According to HSE06 hybrid DFT, ilmenite FeO3Ti has a computed lowest direct bandgap of 2.03 eV.